Computed values

anatase (TiO2), Ti-site vacancy, charge -1, spin 1/2, about Cs symmetry, nucleus: O with 1 O at 1.31 Å and 1 Ti at 2.04 Å, part of the defect and with the most spin | HSE (remark: this charge is never the stable one; the state is in doubt) | ¹⁷O A_iso -43.0 MHz | electron–nuclear dipolar coupling constant T for ¹⁷O (A∥ = A_iso + 2T) -99.3 MHz | Voronoi spin population of the atom 0.569 electrons | s-orbital spin population in the atom's PAW sphere 0.009 electrons | p-orbital spin population in the atom's PAW sphere 0.479 electrons
gas-phase reaction Hf(NH2)(OMe)3 → Hf(OMe)3 + NH2 | PBE0-D3(BJ) (remark: not checked against measurements) | DH_298 (bond dissociation enthalpy) 413.8 kJ mol⁻¹ | reaction entropy change at 298 K, 1 bar 171 J/(mol K)
gaseous LuF2, name: lutetium difluoride | ωB97X-D3(BJ) | zero-point energy EZP 0.080 eV
O–Tl pair (neutral atoms, isolated), energies in the center-of-mass system, collision at zero impact parameter, lowest state found | scalar-relativistic PBE0 (remark: not checked against measurements; lacks spin-orbit coupling, which matters here) | distance of closest approach r0 at E = 1 eV 1.544 Å | distance of closest approach r0 at E = 3 eV 1.482 Å | distance of closest approach r0 at E = 10 eV 1.351 Å | distance of closest approach r0 at E = 30 eV 1.174 Å | distance of closest approach r0 at E = 100 eV 0.937 Å | distance of closest approach r0 at E = 300 eV 0.716 Å
gas-phase reaction Al(NMe2)(OiPr)2 → Al(NMe2)(OiPr) + OiPr | a collision-limit estimate on ωB97M-V//PBE0-D3(BJ) (remark: not checked against measurements) | log10 of an upper bound on the high-pressure rate constant in s⁻¹ at 200 °C -34.2 | log10 of an upper bound on the high-pressure rate constant in s⁻¹ at 300 °C -24.7 | log10 of an upper bound on the high-pressure rate constant in s⁻¹ at 400 °C -18.0
bare Ru(0001) slab, reaction HfCp(OMe)3 → C8H13HfO3* + H* (by C-H scission; HfCp(OMe)3 = (cyclopentadienyl)trimethoxohafnium) at a full inhibitor layer of aniline (bound by aniline → C6H6N* + ½ H2; 1.9 per nm²), A = 1.57 nm² per cell | r2SCAN+rVV10 (remark: not checked against measurements) | ΔE‡ relative to the separated reactants -0.69 eV | reaction barrier from the adsorbed state 0.49 eV | shift of the transition-state energy by the inhibitor, inhibited less uninhibited surface, each at its best site 1.79 eV | reaction energy with the products still adsorbed, referenced to the separated reactants -1.52 eV
hydroxylated m-ZrO2(-111) slab carrying 4.5 bridging OH per nm², reaction O-H* + Hf(OtBu)4 → O-Hf(OtBu)3* + tBuOH (Hf(OtBu)4 = tetrakis(tert-butoxo)hafnium), 1.33 nm² surface unit cell, gas-phase pressure of 10 Pa | transition-state theory on ωB97M-V//r2SCAN+rVV10 (remark: r2SCAN+rVV10 missed its lab check on sticking probabilities; includes a rearrangement of the surface) | log10 of the net rate per site in s⁻¹ at 150 °C, for this reaction in the absence of competing ones 4.1 | log10 of the net rate per site in s⁻¹ at 250 °C, for this reaction in the absence of competing ones 4.0 | log10 of the net rate per site in s⁻¹ at 350 °C, for this reaction in the absence of competing ones 4.0 | log10 of the net rate per site in s⁻¹ at 450 °C, for this reaction in the absence of competing ones 4.0
β-Si3N4 (P63/m), interstitial K | DD-RSH-CAM | shortest K–N separation, defect charge +1 2.49 Å
SrSn4 (Cmcm), relaxed using the r2SCAN functional, a the shortest axis and b the longest | r²SCAN | resistivity–mean free path product for transport along a, constant-λ approximation 11.8 ×10⁻¹⁶ Ω m² | b-axis ρ₀λ figure of merit in the constant-mean-free-path approximation 16.3 ×10⁻¹⁶ Ω m² | ρ₀λ product along c (constant mean free path approximation) 17.1 ×10⁻¹⁶ Ω m² | constant-mean-free-path ρλ (harmonic mean over the three principal axes) 14.7 ×10⁻¹⁶ Ω m²
bare W(110) slab, (cyclopentadienyl)tris(dimethylamido)hafnium adsorbed on a full inhibitor layer of butylamine (bound by BuNH2 → C4H10N* + ½ H2; 6.1 per nm²), A = 1.48 nm² per cell | transition-state theory on optB88-vdW//r2SCAN+rVV10 (remark: not checked against measurements; with estimated vibrations) | base-10 logarithm of the rate constant for desorption of the intact molecule in s⁻¹ at 150 °C 10.8 | base-10 logarithm of the rate constant for desorption of the intact molecule in s⁻¹ at 250 °C 12.4
fluorinated silica glass (SiOF) at 7 at.% F (simulated as Si36F8O68), reaction Si-O + HCl → Si-Cl + H-O of one molecule with one Si-O bond, at one 1.59 Å bond picked as typical, with the attacked Si bonded to 1 F and 3 O, and the leaving O to 2 Si at an angle of 153° to the bond, with the molecule beside it, before it reacts | r2SCAN+rVV10 (remark: the glass is a bond-switching model) | net Bader charge of the silicon atom under attack 3.28 e | leaving O Bader charge -1.64 e | net Bader charge on the reacting molecule's Cl -0.34 e | Bader charge of the transferred hydrogen 0.34 e
interstitial O in amorphous In-Zn oxide (In:Zn = 1:2), at a site where it rests at charge 0 as a peroxide ion, with O bonded to Zn at 1.95 Å, Zn at 2.30 Å, In at 2.31 Å, and O bonded to Zn at 1.93 Å, Zn at 2.11 Å, Zn at 2.41 Å | HISS (remark: a learned potential made the glass; not checked against measurements, and a related check on crystals missed; a single hole may be bound too weakly; one site in one model) | trap depth Ec − Et (0/1-) 0.64 eV | trap depth Ec − Et (1-/2-) 1.35 eV | trap level Et − Ev (0/1-) 2.29 eV | trap level Et − Ev (1-/2-) 1.58 eV